Simulation summary

CH3C overlayer on Ir(100), 1.19 nm² cell / RPBE//rev-vdW-DF2 (remark: at best metastable in rev-vdW-DF2; a forced packing, past saturation) / mean formation energy per adsorbate (11.8 per nm², against CH4(g) and H2(g)) 2.94 eV